Computed values

DFT (r2SCAN) run on Gd₃CdAlS₇ (P6₃) finished: mean atomic volume = 21.7 Å³ per atom
hybrid DFT (HSE06) run on Cu₄Rh₃Sb(SO₄)₈ (C2/m) finished: net magnetic moment μ = 0.00 μ_B/atom
DFT (r2SCAN) run on Tm₆Fe₂Tl (Immm) finished: density = 9.99 g cm⁻³, electronic density of states at the Fermi level N(EF) = 0.69 per eV per atom
hybrid DFT (HSE06) run on zinc blende indium nitride finished: computed minimum direct energy gap = 0.50 eV, computed fundamental gap including spin–orbit effects = 0.50 eV, density = 6.91 g cm⁻³, formation energy ΔEcp relative to the most competing phases = 90 meV/atom [experiment: band gap = 0.61 eV (zincblende, direct), density = 6.97 g/cm³ (cubic, X-ray)]
DFT (r2SCAN) run on Fe₇Pt (Im3̄m), (1 1 0) face finished: surface energy γ = 2.37 J/m²
hybrid DFT (HSE06) run on KSn₃As₃ (Pnma) finished: computed minimum direct energy gap = 1.11 eV, computed fundamental gap including spin–orbit effects = 0.86 eV
rev-vdW-DF2 run on BiSb7F40 (P-1) finished: formation energy from the elements = -2.17 eV per atom
DFT (r2SCAN) run on WAl₃₁ (Pm3̄m), (1 1 1) face finished: surface energy γ = 0.97 J/m²
r²SCAN+rVV10 run on PbHfS₃ (Pnma) finished: bulk modulus B0 = 39 GPa
DFT (r2SCAN) run on BaSiN2 (Cmce), neutral N vacancy finished: total magnetic moment change ΔM upon vacancy formation = 1 μB
DFT (r2SCAN) run on TaOs (Pm-3m) finished: net magnetic moment μ = 0.00 μ_B/atom
DFT (r2SCAN) run on Ba₂VN₃ (Cmce), neutral N vacancy defect, under nitrogen-rich conditions finished: energy of formation = 3.25 eV
DFT-PBEsol run on BaAl4Se7 (Pc) finished: bulk modulus B0 = 31 GPa
DFT (r2SCAN) run on beta1-Mg₃In, (0001) face (remark: on (0001), next to In and Mg) finished: r2SCAN activation energy for H₂ dissociation from the gas phase = 0.961 eV, r2SCAN final-state (FS) energy of H₂ split into neighbouring adsorbates = 0.14 eV, DFT-r2SCAN transition-state energy for bond cleavage in H₂ = 0.96 eV
r²SCAN+rVV10 run on InSb₂Te₄ (R3̄m) finished: shear modulus = 14 GPa, elastic modulus (E) = 38 GPa
r²SCANh run on ordered MgTe₀.₂₅Se₀.₇₅ (R3̄m) finished: computed minimum direct energy gap = 2.49 eV, computed fundamental gap including spin–orbit effects = 1.19 eV, density = 4.40 g cm⁻³, formation energy ΔEcp relative to the most competing phases = 52 meV/atom